Computed values

[DFT-r2SCAN] Si monovacancy near the interface between Al2O3 and Si(001), interface 1: upper (001) face of Si next to Al2O3, distance into Si: 8.6 Å, site coordination: 4 Si (remark: one site in one model; a nearby site is lower; a lower state of another sort isn't counted; the defect moves or rebonds away from this site; the same calculation in HSE06 missed its lab check): effective correlation energy U (charge 0) = 0.36 eV, effective correlation energy U (charge -1) = 0.41 eV